HSE06+D3 predicts that MnWO₄(SeO₃) (No. 147) has a calculated band gap of 0.88 eV.
HSE predicts that Zn₁₁Sn₃Ge₄Sb₂Te₁₀ (No. 119) has a calculated band gap of 0.29 eV.
r²SCAN gives Ba₂LaAg₂ (No. 148) a calculated band gap of 0.00 eV.
GGA-PBEsol predicts that SrC₂ (No. 12) has a calculated band gap of 0.47 eV.
r2SCAN+rVV10 predicts that BaMg₃Cd₂Bi₄ (No. 164) has a calculated band gap of 0.20 eV.
HSEsol predicts that Li₄SnTeSe₃ (No. 41) has a calculated band gap of 2.20 eV.
HSE gives Pa₂Sn₄O₉ (No. 12) a calculated band gap of 1.78 eV.
HSE gives GaMo₃Se₃ (No. 147) a calculated band gap of 0.00 eV.
HSE gives RhNbO₄ (No. 18) a calculated band gap of 2.59 eV.
r2SCAN+rVV10 predicts that WZn₃As₄ (No. 31) has a calculated band gap of 0.30 eV.
r2SCAN+rVV10 predicts that In2SnO4 (Pc) has a calculated band gap of 0.47 eV.
HSE gives MgBe₃O₄ (No. 33) a calculated band gap of 7.69 eV.